Calculated properties

We ran r2SCAN on HSE06 geometries on Re on Al's site in wurtzite AlN in P63mc (charge -1, spin 5/2, about C3v symmetry, nucleus: N with 3 Al at 1.84 to 1.85 Å and 1 Re at 2.15 Å, 2.15 Å from the atom with the most spin, mean of 3 alike) (remark: in a test radical the isotropic part was over 25% off the all-electron value) and found that its a$_{iso}$(¹⁴N) is 4.38 MHz and its ¹⁴N anisotropic hyperfine constant b (A∥ = a + 2b) is -0.19 MHz.
When C$_{N}$-Si$_{B}$ in cubic boron nitride (charge +1, spin 1/2, about C3v symmetry, nucleus: N with 3 B at 1.57 Å and 1 Si at 1.69 Å, 2.81 Å from the atom with the most spin, mean of 3 alike) is calculated with r2SCAN on HSE06 geometries (remark: probably depends on the cell's size; in a test radical the isotropic part was over 25% off the all-electron value), the a$_{iso}$(¹⁴N) is 1.70 MHz and the ¹⁴N anisotropic hyperfine constant b (A∥ = a + 2b) is 1.46 MHz.
We ran DD-PBE0 on HSE06 geometries on Be$_{Ga}$-Be$_{Ga}$ in gallium mononitride (GaN) (charge -1, spin 1/2, about Cs symmetry, nucleus: N with 1 Be at 1.83 Å and 3 Ga at 1.93 Å, 2.76 Å from the atom with the most spin) and found that its a$_{iso}$(¹⁴N) is 12.4 MHz, its ¹⁴N anisotropic hyperfine constant b (A∥ = a + 2b) is 3.39 MHz, its ¹⁴N quadrupole coupling constant e²qQ/h is -0.68 MHz and its spin density integrated over the atom's Voronoi cell is 0.063 electrons.